First-principles data

r²SCAN predicts that V4Ir2CN (space group P-3m1, no. 164) has a closest V–N contact distance of 1.97 Å, a closest V–C contact distance of 1.99 Å and a closest V–Ir contact distance of 2.68 Å. r²SCAN gives Sr2Pd3Ag (space group R-3m, no. 166) a closest Pd–Ag contact distance of 2.78 Å and a closest Sr–Pd contact distance of 3.26 Å. r²SCAN predicts that Cu2Ag5Zn4 (space group C2/m) has a closest Cu–Zn contact distance of 2.52 Å, a nearest-neighbour spacing d(Zn–Zn) of 2.63 Å and a closest Ag–Zn contact distance of 2.69 Å. r²SCAN+rVV10 gives Rb2HfBr2F4 (space group I4/mmm, no. 139) a closest Hf–F contact distance of 1.98 Å, a closest Hf–Br contact distance of 2.66 Å and a closest Rb–F contact distance of 2.78 Å. r²SCAN+rVV10 predicts that C14H10N6 (space group P-1) has a closest C–H contact distance of 1.08 Å, a closest C–N contact distance of 1.16 Å, a nearest-neighbour spacing d(N–N) of 1.31 Å and a nearest-neighbour spacing d(C–C) of 1.38 Å. r²SCAN+rVV10 predicts that TaWSe4 (space group Pm, no. 6) has a closest W–Se contact distance of 2.54 Å and a closest Ta–Se contact distance of 2.57 Å. r²SCAN gives V3PtC (space group Pm-3m, no. 221) a closest V–C contact distance of 1.98 Å and a closest V–Pt contact distance of 2.80 Å. r²SCAN predicts that LiAc2BiS5 (space group Cmc21) has a closest Li–S contact distance of 2.36 Å, a closest Bi–S contact distance of 2.63 Å and a closest Ac–S contact distance of 3.01 Å. r²SCAN predicts that La6FeGe2 (space group P-62m, no. 189) has a closest La–Fe contact distance of 2.96 Å and a closest La–Ge contact distance of 3.19 Å. r²SCAN+rVV10 predicts that C4H4O4 (space group P21/c, no. 14) has a closest H–O contact distance of 1.01 Å, a closest C–H contact distance of 1.08 Å and a closest C–O contact distance of 1.23 Å. r²SCAN predicts that Ti4CuInN2 (space group P-6m2, no. 187) has a closest Ti–N contact distance of 2.08 Å, a closest Ti–Cu contact distance of 2.70 Å and a closest Ti–In contact distance of 2.97 Å. r²SCAN gives Zn3TeO6 (space group R-3) a closest Te–O contact distance of 1.92 Å and a closest Zn–O contact distance of 2.00 Å. r²SCAN gives TiMnRh6 (space group P4/mmm, no. 123) a nearest-neighbour spacing d(Rh–Rh) of 2.69 Å, a closest Mn–Rh contact distance of 2.70 Å and a closest Ti–Rh contact distance of 2.70 Å. r²SCAN+rVV10 gives Cs2Rb3InBr6 (space group C2/m, no. 12) a closest Rb–Br contact distance of 3.37 Å, a closest In–Br contact distance of 3.38 Å and a closest Cs–Br contact distance of 3.52 Å. r²SCAN gives CaAu4In (space group Cmmm, no. 65) a nearest-neighbour spacing d(Au–Au) of 2.93 Å, a closest Au–In contact distance of 2.93 Å and a closest Ca–Au contact distance of 2.98 Å. r²SCAN gives MgHgS2 (space group Cm) a closest Mg–S contact distance of 2.45 Å and a closest Hg–S contact distance of 2.55 Å.